First-principles data

At the PET-OMAD-S (machine-learned potential) level, Sn₄S₅SeTe₂ (Cm) shows a formation energy from the elements of -0.32 eV atom⁻¹.

Experiment gives GeS (orthorhombic, Pnma) a formation enthalpy of -69 kJ/mol. At the rev-vdW-DF2 level, cubic germanium monosulfide (Fm-3m) shows a formation energy from the elements of -0.35 eV atom⁻¹.

At the PBEsol level, FeVAs₂ (Pmn2₁) shows a formation energy from the elements of -0.38 eV atom⁻¹.

According to vdW-DF2, MgZnSSe (P3m1) has a formation energy from the elements of -1.29 eV atom⁻¹.

At the MACE-MPA-0 (machine-learned potential) level, CoNiSiS₄ (Cm) shows a formation energy from the elements of -0.41 eV atom⁻¹.

At the PET-MAD-S 1.6 (machine-learned potential) level, InHfN2F (P-6m2) shows a formation energy from the elements of -1.06 eV atom⁻¹.

At the PBE level, SrTi₃O₆ (R32) (remark: doubtful: it includes the strain energy of another functional's geometry) shows a formation energy from the elements of -2.80 eV atom⁻¹.

According to vdW-DF-C09, Si5C4Ge (R3m) (remark: doubtful: it includes the strain energy of another functional's geometry) has a formation energy from the elements of -0.01 eV atom⁻¹.

At the MACE-MPA-0 (machine-learned potential) level, CaOsSe₃ (I4/mcm) shows a formation energy from the elements of -0.57 eV atom⁻¹.

At the MACE-MPA-0 (machine-learned potential) level, InBNAs (R3m) shows a formation energy from the elements of -0.05 eV atom⁻¹.

At the LAK level, WMoS4 (R3m) (remark: doubtful: it includes the strain energy of another functional's geometry) shows a formation energy from the elements of -0.88 eV atom⁻¹.

At the vdW-DF-C09 level, Ni₂CN (P4/mmm) shows a formation energy from the elements of 0.60 eV atom⁻¹.

At the PBEsol level, BaCrSTe (Pmm2) shows a formation energy from the elements of -0.98 eV atom⁻¹.

At the LDA level, BaCaZr₂O₆ (P4/mmm) shows a formation energy from the elements of -3.68 eV atom⁻¹.

At the PBEsol level, TiRuIrAl (P4mm) shows a formation energy from the elements of -0.87 eV atom⁻¹.

At the PBE level, Nb4CrN5 (C2/m) shows a formation energy from the elements of -0.84 eV atom⁻¹.

At the SevenNet-l3i5 (machine-learned potential) level, InB₄Sb₅ (Cm) shows a formation energy from the elements of 0.40 eV atom⁻¹.

According to PBEsol, Pd₂Ag₇Cu₃Sn₄ (Pm) has a formation energy from the elements of -0.09 eV atom⁻¹.

Measurements on Ga2O3 (C2/m) find a formation enthalpy of -2.22 eV/atom. According to r²SCAN+D3(BJ), beta-gallia (C2/m) (remark: doubtful: it includes the strain energy of another functional's geometry) has a formation energy from the elements of -2.07 eV atom⁻¹.

According to LDA, TiSiC₂ (P3m1) (remark: doubtful: it includes the strain energy of another functional's geometry) has a formation energy from the elements of -0.12 eV atom⁻¹.

According to r2SCAN, CdHgZnSe3 (P3m1) has a formation energy from the elements of -0.58 eV atom⁻¹.

At the PBEsol level, TaW₄ (C2/m) shows a formation energy from the elements of -0.07 eV atom⁻¹.

At the r2SCAN level, Sr2TiNbO6 (P4/mmm) (remark: doubtful: it includes the strain energy of another functional's geometry) shows a formation energy from the elements of -3.33 eV atom⁻¹.

At the SevenNet-0 (machine-learned potential) level, MoCrNi₂ (P4/mmm) shows a formation energy from the elements of -0.05 eV atom⁻¹.